Calculated properties

Formula & Symmetry & Theory & Remark & E$_{f}$ [eV/atom] \\
\hline
rhombohedral Ta$_{2}$W$_{3}$ & R-3m, No. 166 & vdW-DF-cx & doubtful: it includes the strain energy of another functional's geometry & -0.12 \\
MgZr3Ir2NiAl2 & Amm2 & SevenNet-0 (machine-learned potential) & - & -0.73 \\
tetragonal ZrOTe & P4/nmm, No. 129 & SevenNet-0+D3(BJ) (machine-learned potential) & - & -2.15 \\
YNiAu & P21/c & rVV10 & doubtful: it includes the strain energy of another functional's geometry & -0.62 \\
cubic MgIr$_{2}$In & Fm-3m, No. 225 & optB88-vdW & doubtful: it includes the strain energy of another functional's geometry & -0.26 \\
Ni8Cu3 & C2/m & optPBE-vdW & doubtful: it includes the strain energy of another functional's geometry & 0.05 \\
Mg8In3 & C2/m & TM & doubtful: it includes the strain energy of another functional's geometry & -0.07 \\
tetragonal Sc$_{10}$Ag$_{8}$SnSi & I4/mmm, No. 139 & PET-MAD-S 1.6 (machine-learned potential) & - & -0.32 \\
tetragonal ordered Ta$_{0.75}$Nb$_{0.25}$Ru & I4/mmm, No. 139 & optB88-vdW & doubtful: it includes the strain energy of another functional's geometry & -0.29 \\
SnSi4CGe4 & P1 & WC & doubtful: it includes the strain energy of another functional's geometry & 0.12 \\
LaPd4Sn2 & P42/mnm & HSE & doubtful: it includes the strain energy of another functional's geometry & -0.83 \\
monoclinic Cd$_{2}$Hg$_{2}$ZnSe$_{2}$S$_{3}$ & Cm, No. 8 & PBEsol+D3 & doubtful: it includes the strain energy of another functional's geometry & -0.50 \\